Q: What does DFT (r2SCAN) give for Hf3Se4 (P63/m)?
A: The absorption cross section per unit volume of a small sphere in water from 400 to 700 nm is 20 μm²/μm³ and the absorption cross section per unit volume of a small sphere in water from 700 to 1350 nm is 11 μm²/μm³.

Q: What does DFT (r2SCAN) give for YScMgIn (No. 216)?
A: The absorption cross section per unit volume of a small sphere in water from 400 to 700 nm is 17 μm²/μm³ and the absorption cross section per unit volume of a small sphere in water from 700 to 1350 nm is 4.5 μm²/μm³.